Calculated properties

Compound	Case	Theory	Remark	Result
adsorbate-free Rh(111) surface	ordered monolayer of the thiol C6H5F9S (R-SH → RS* + ½ H2, R = 1H,1H,2H,2H-perfluorohexyl), 2.68 molecules per nm², 1 per cell	rev-vdW-DF2	-	number of gauche defects in the chains 0 per cell; average number of bonds to the surface 3 per molecule; average distance from the adsorbate's S to the surface Rh atoms it is bonded to 2.52 angstrom
adsorbate-free Pd(111) surface	ordered monolayer of the thiol C4H10S (R-SH → RS* + ½ H2, R = butyl), 5.09 molecules per nm², 1 per cell	rev-vdW-DF2	r2SCAN+rVV10's magnetism here may be an artefact	number of gauche defects in the chains 0 per cell; average number of bonds to the surface 3 per molecule; average distance from the adsorbate's S to the surface Pd atoms it is bonded to 2.46 angstrom
clean TiN(100)	ordered monolayer of the thiol C12H23F3S (R-SH → RS* + ½ H2, R = 12,12,12-trifluorododecyl), 3.74 molecules per nm², 1 per cell	rev-vdW-DF2	-	number of gauche defects in the chains 0 per cell; average number of bonds to the surface 2 per molecule; average distance from the adsorbate's S to the surface Ti atoms it is bonded to 2.64 angstrom
bare Re(0001)	ordered monolayer of the carboxylic acid C19H38O2 (R-COOH → RCOO* + ½ H2, R = octadecyl), 5.08 molecules per nm², 1 per cell	rev-vdW-DF2	-	number of gauche defects in the chains 0 per cell; average number of bonds to the surface 2 per molecule; average distance from the adsorbate's O to the surface Re atoms it is bonded to 2.14 angstrom
adsorbate-free Cu(110) surface	ordered monolayer of the thiol C18H38S (R-SH → RS* + ½ H2, R = octadecyl), 3.72 molecules per nm², 1 per cell	rev-vdW-DF2	without the metal adatoms that real thiolates bind	number of gauche defects in the chains 0 per cell; average number of bonds to the surface 2 per molecule; average distance from the adsorbate's S to the surface Cu atoms it is bonded to 2.24 angstrom
(111) face of Ge with one Ge–H bond per top-layer atom	ordered monolayer of the alkyne C6H10 (Ge-H* + R-C≡CH → Ge-CH=CHR*, R = butyl), 3.61 molecules per nm², 1 per cell	rev-vdW-DF2	-	number of gauche defects in the chains 0 per cell; average number of bonds to the surface 1 per molecule; bond length between the molecule's anchoring C atom and the substrate Ge 1.96 angstrom
adsorbate-free Al(111) surface	ordered monolayer of the alkyne C6H10 (R-C≡CH → RCC* + ½ H2, R = butyl), 3.63 molecules per nm², 1 per cell	rev-vdW-DF2	-	number of gauche defects in the chains 0 per cell; average number of bonds to the surface 2 per molecule; average distance from the adsorbate's C to the surface Al atoms it is bonded to 2.18 angstrom
clean GaN(10-10)	ordered monolayer of the carboxylic acid C19H38O2 (R-COOH → RCOO* + H*, R = octadecyl, H* on a surface anion), 2.43 molecules per nm², 2 per cell	rev-vdW-DF2	-	number of gauche defects in the chains 0 per cell; average number of bonds to the surface 2 per molecule; average distance from the adsorbate's O to the surface Ga atoms it is bonded to 2.00 angstrom
pristine (10-10) surface of wurtzite ZnO	ordered monolayer of the carboxylic acid C13H23F3O2 (R-COOH → RCOO* + H*, R = 12,12,12-trifluorododecyl, H* on a surface anion), 2.39 molecules per nm², 2 per cell	rev-vdW-DF2	-	number of gauche defects in the chains 0 per cell; average number of bonds to the surface 2 per molecule; average distance from the adsorbate's O to the surface Zn atoms it is bonded to 2.01 angstrom
bare Co(0001)	ordered monolayer of the phosphonic acid C6H6F9O3P (R-PO(OH)2 → RPO3H* + ½ H2, R = 1H,1H,2H,2H-perfluorohexyl), 3.17 molecules per nm², 1 per cell	rev-vdW-DF2	-	number of gauche defects in the chains 0 per cell; average number of bonds to the surface 2 per molecule; average distance from the adsorbate's O to the surface Co atoms it is bonded to 2.00 angstrom
hydroxylated monoclinic HfO2(-111), with 2.3 terminal OH and 2.3 bridging OH per nm²	ordered monolayer of the silanetriol C18H40O3Si (O-H* + R-Si(OH)3 → O-Si(OH)2R* + H2O, R = octadecyl), 4.58 molecules per nm², 2 per cell	rev-vdW-DF2	the silanes aren't cross-linked	number of gauche defects in the chains 0 per cell; average number of bonds to the surface 2.5 per molecule; average distance from the adsorbate's Si to the surface O atoms it is bonded to 1.73 angstrom; average distance from the adsorbate's O to the surface Hf atoms it is bonded to 2.21 angstrom
bare Ir(111)	ordered monolayer of the phosphonic acid C12H27O3P (R-PO(OH)2 → RPO3* + H2, R = dodecyl), 3.93 molecules per nm², 1 per cell	rev-vdW-DF2	-	number of gauche defects in the chains 0 per cell; average number of bonds to the surface 3 per molecule; average distance from the adsorbate's O to the surface Ir atoms it is bonded to 2.07 angstrom